* YWO4 in C2: r2SCAN+U maximum spin moment within an atomic sphere 0.83 μ_B
* NiGeO$_3$ in R$\bar{3}$, no. 148: r2SCAN+U maximum spin moment within an atomic sphere 1.70 μ_B